Computed values

Task: estimate the r2SCAN + T-matrix and Boltzmann transport result for Be on Zn's site in wurtzite ZnO (P63mc) (neutral, averaged over directions) (remark: this method missed its lab check).
Answer: lattice contribution to the thermal conductivity at 300 K with 1 × 10¹⁷ defects per cm³ 48.1 W m⁻¹ K⁻¹, lattice thermal conductivity (LTC) with 1 × 10^18 defects/cm^3 at T = 300 K 48.0 W m⁻¹ K⁻¹, lattice thermal conductivity at 300 K for a defect concentration of 1 × 10¹⁹ cm⁻³ 46.8 W m⁻¹ K⁻¹, lattice contribution to the thermal conductivity at 300 K with 1 × 10²⁰ defects per cm³ 38.6 W m⁻¹ K⁻¹ and κ_ph (T = 300 K, n_def = 1 × 10²¹ cm⁻³) 18.0 W m⁻¹ K⁻¹

Task: estimate the PBEsol (partly with r2SCAN force constants) + T-matrix and Boltzmann transport result for H at an interstitial site in InN (indium mononitride) (charge +1, no free-carrier scattering, 1e20 defects/cm³) (remark: the same calculation in r2SCAN missed its lab check on dopants that give free carriers; the defect's scattering is probably a little low; from a small supercell, whose images affect the defect strongly; the host's gap nearly or wholly closes in this functional; rough, as an atom is too loosely held to be harmonic).
Answer: lattice thermal conductivity perpendicular to the c axis at 300 K 57.3 W m⁻¹ K⁻¹ and κ_L ∥ c at 300 K 65.3 W m⁻¹ K⁻¹

Q: What does PBEsol (partly with r2SCAN force constants) + T-matrix and Boltzmann transport give for Ca on Zn's site in ZnInGaO4 (R3m) (ordered model, neutral, 1e20 defects/cm³, averaged over directions) (remark: the same calculation in r2SCAN missed its lab check; the real, disordered material conducts heat much less well)?
A: The lattice thermal conductivity at 300 K with defect scattering from the mass difference only is 22.7 W m⁻¹ K⁻¹ and the lattice thermal conductivity κ_L at 300 K including only the force-constant perturbation of the defect is 20.6 W m⁻¹ K⁻¹.

Q: What does PBEsol (partly with r2SCAN force constants) + T-matrix and Boltzmann transport give for substitutional B on the N site in AlN (aluminium nitride) (charge -2, no free-carrier scattering, 1e20 defects/cm³, averaged over directions) (remark: the same calculation in r2SCAN missed its lab check on dopants that give free carriers; the change in the bonds probably reaches beyond the atoms calculated)?
A: The lattice thermal conductivity at 300 K with defect scattering from the mass difference only is 310 W m⁻¹ K⁻¹.

Task: estimate the PBEsol (partly with r2SCAN force constants) + T-matrix and Boltzmann transport result for substitutional Ga on the Ge site in zincblende GeSi (ordered model, charge -1, no free-carrier scattering, 1e20 defects/cm³) (remark: the same calculation in r2SCAN missed its lab check on dopants that give free carriers; the real, disordered material conducts heat much less well).
Answer: lattice thermal conductivity at 300 K with defect scattering from the mass difference only 109 W m⁻¹ K⁻¹ and lattice thermal conductivity κ_L at 300 K including only the force-constant perturbation of the defect 97.3 W m⁻¹ K⁻¹

Q: What does PBEsol (partly with r2SCAN force constants) + T-matrix and Boltzmann transport give for Mg at an interstitial site in 4H-carborundum (4H polytype, charge +2, no free-carrier scattering, 1e20 defects/cm³, averaged over directions) (remark: the same calculation in r2SCAN missed its lab check on dopants that give free carriers; the defect's scattering is probably a little low; from a small supercell, whose images affect the defect strongly)?
A: The LTC at 300 K with the defect modelled as massless and altering only the interatomic force constants is 297 W m⁻¹ K⁻¹.

Task: estimate the PBEsol (partly with r2SCAN force constants) + Boltzmann transport (3- and 4-phonon scattering) result for InAs (indium monoarsenide) (remark: the host's gap nearly or wholly closes in this functional; only informally compared with measurements).
Answer: isotopically pure lattice thermal conductivity at 300 K 20.9 W m⁻¹ K⁻¹

Task: estimate the r2SCAN + T-matrix and Boltzmann transport result for Al at an interstitial site in beta-trisilicon tetranitride (charge +3, no free-carrier scattering, 1e20 defects/cm³, averaged over directions) (remark: this method missed its lab check on dopants that give free carriers; the defect's scattering is probably a little low; this method makes the pure crystal's conductivity far too high).
Answer: LTC at 300 K with the defect modelled as massless and altering only the interatomic force constants 128 W m⁻¹ K⁻¹

Q: What does r2SCAN + T-matrix and Boltzmann transport give for interstitial Si in cubic BAs (F-43m) (charge +2, no free-carrier scattering, 1e20 defects/cm³) (remark: this method missed its lab check on dopants that give free carriers)?
A: The κ_ph at 300 K for a 20 nm phonon-boundary scattering length is 15.5 W m⁻¹ K⁻¹, the κ_ph at 300 K for a 100 nm phonon-boundary scattering length is 34.7 W m⁻¹ K⁻¹ and the κ_ph at 300 K for a 1000 nm phonon-boundary scattering length is 67.2 W m⁻¹ K⁻¹.

Task: estimate the HSE06 (partly with r2SCAN force constants) + T-matrix and Boltzmann transport result for substitutional As on the N site in GaN (gallium mononitride) (charge +1, 1 unpaired electron, no free-carrier scattering, averaged over directions) (remark: the same calculation in r2SCAN missed its lab check on dopants that give free carriers; the defect's scattering is probably a little low; leaves out scattering by the defect's spin or reorientation; rough, as it's largely extrapolated to long waves; rough, as its electronic state depends on the k-points).
Answer: κ_ph (T = 300 K, n_def = 1 × 10²¹ cm⁻³) 23.2 W m⁻¹ K⁻¹

Task: estimate the HSE06 (partly with r2SCAN force constants) + Boltzmann transport (3- and 4-phonon and isotope scattering) result for C (carbon) (Fd-3m, no. 227) (remark: only informally compared with measurements).
Answer: κ_ph at 300 K for a 20 nm phonon-boundary scattering length 79.2 W m⁻¹ K⁻¹, κ_ph at 300 K for a 100 nm phonon-boundary scattering length 322 W m⁻¹ K⁻¹ and κ_ph at 300 K for a 1000 nm phonon-boundary scattering length 1290 W m⁻¹ K⁻¹

Q: What does PBEsol (partly with r2SCAN force constants) + T-matrix and Boltzmann transport give for substitutional Si on the Ga site in GaAs (gallium monoarsenide) (charge +1, no free-carrier scattering, 1e20 defects/cm³) (remark: the same calculation in r2SCAN missed its lab check on dopants that give free carriers)?
A: The lattice thermal conductivity at 300 K with defect scattering from the mass difference only is 32.6 W m⁻¹ K⁻¹.